Simulation summary

## SiCl3F* -> SiCl3* + F* on PtSi(011) with Si termination, in the b < a < c setting
r²SCAN+rVV10//rev-vdW-DF2 results
remark: not checked against measurements
reaction energy at infinite separation of the adsorbed species: -1.50 eV

## H/Si(001)-(2×1), H-covered everywhere but the reaction site, reaction H* + Cl* → HCl(g) (recombinative desorption) at the two atoms of one dimer (Si-H and Ge-Cl), lateral cell area of 2.36 nm²
HSE06-D3(BJ)//r²SCAN+rVV10 results
remark: not checked against measurements
reaction energy to the separated products: 2.48 eV
reaction energy with products still adsorbed: 2.30 eV
E_des (product): 0.18 eV

## Si(111), with one H on each top Si atom, etch step (*Si)GeBr3 → *SiBr + GeBr2(g) (GeBr2 leaving), 1.15 nm² cell
r²SCAN+rVV10 results
remark: this method missed its lab check on desorption
reaction energy to the separated products: 0.78 eV
reaction energy of the product desorption step: 0.37 eV

## a-SiO2 with a surface OH coverage of 4.1 per nm², reaction O-H* + SiH3Cl → O-SiH3* + HCl, slab cell with a surface area of 1.45 nm²
optB88-vdW//r²SCAN+rVV10 results
remark: not checked against measurements; one patch of a glass that a learned potential made; the reference surface relaxed to a lower form; the slab has a lower form
reaction energy to the adsorbed products, relative to the separated reactants: -0.56 eV
reaction energy from the separated reactants to the separated products: -0.13 eV
byproduct desorption energy, E_des: 0.43 eV

## non-crystalline Si3N4 with surface concentrations [NH2] = 4.3 nm⁻² and [NH] = 4.3 nm⁻², etch step (*N)SiF3 + H2O(g) → *NH + SiF3(OH)(g) (H2O breaking the last Si-N back bond; once the site has reacted with 2 HF; the site also has a dative bond to *NH2), target Si starting with three Si–F bonds (1.61, 1.61, 1.63 Å) and two Si–N bonds (1.73, 2.15 Å), 1.73 Å bond severed, in-plane cell area 1.16 nm²
rev-vdW-DF2//r²SCAN+rVV10 results
remark: not checked against measurements; its edge-sharing tetrahedra may be unusually reactive; one patch of a glass that a learned potential made; one site of one small amorphous model; the surface is metastable, as it has a lower form
reaction energy from separated reactants to separated products: -0.12 eV
E(adsorbed products) − E(separated reactants): -0.74 eV
energy required to desorb the volatile reaction product: 0.62 eV

## (100) face of MgO with no preadsorbed species, etch step *OH + *OH → *O + H2O(g) (H2O forming from OH and a neighbouring OH; once the site has reacted with 2 HBr), 1.41 nm² slab model
rev-vdW-DF2//r²SCAN+rVV10 results
remark: not checked against measurements; the initial surface may have a lower form
reaction energy to separated products: 1.79 eV
reaction energy (to the adsorbed products, before desorption): 0.68 eV

## the reaction CH3CCHC* → CH2CCHC* + H* on Ru(10-15)
rev-vdW-DF2 results
remark: not checked against measurements
reaction energy at infinite separation of the adsorbed species: -0.13 eV

## a-Al2O3 with a surface OH coverage of 7.2 per nm², reaction O-H* + HfCp(OMe)3 → O-Hf(OMe)3* + CpH (HfCp(OMe)3 = (cyclopentadienyl)trimethoxohafnium), slab cell with a surface area of 1.11 nm²
optB88-vdW//r²SCAN+rVV10 results
remark: not checked against measurements; one patch of a glass that a learned potential made; other bonds change too; the slab has a lower form
reaction energy to the adsorbed products, relative to the separated reactants: -2.87 eV
reaction energy from the separated reactants to the separated products: -2.11 eV
byproduct desorption energy, E_des: 0.76 eV

## the reaction CHCHCHO* + O* → CHCHCO* + OH* on Cu(111)
RPBE//rev-vdW-DF2 results
remark: not checked against measurements
reaction energy at infinite separation of the adsorbed species: -0.05 eV

## the reaction H2* → 2 H* on N/Ti-terminated TiN(100)
RPBE//rev-vdW-DF2 results
remark: not checked against measurements
reaction energy at infinite separation of the adsorbed species: 0.54 eV

## splitting of adsorbed IrF into iridium and fluorine adatoms on the (211) face of iridium already covered with 11.0 oxygen atoms per square nanometer, lateral cell area: 1.09 nm²
rev-vdW-DF2 results
remark: this method puts whole depositions too far uphill; the layer rearranges into a higher form than its reference, and a lower one may exist; an adsorbed state may be short-lived; the search may have missed a lower arrangement of the layer
reaction energy at infinite separation of the adsorbed species: 0.14 eV

## bare Co(0001) surface, reaction TiCl4 → TiCl3* + Cl*, slab cell with a surface area of 0.84 nm²
RPBE//r²SCAN+rVV10 results
remark: not checked against measurements
reaction energy to the adsorbed products, relative to the separated reactants: -0.52 eV